MgScTe2I in I-4m2
functional: PET-MAD-S 1.6 (machine-learned potential)
ΔH_f: -1.09 eV atom⁻¹